Simulation summary

At the r²SCAN level, Sr4Zn2AlSi5 in P-6m2 shows an ε_1 at 633 nm of 4.7 and an imaginary permittivity ε″ at 633 nm of 8.9.

At the r²SCAN level, YbCoGe₂ in Cmcm, #63 shows an ε_1 at 633 nm of -2.1 and an imaginary permittivity ε″ at 633 nm of 11.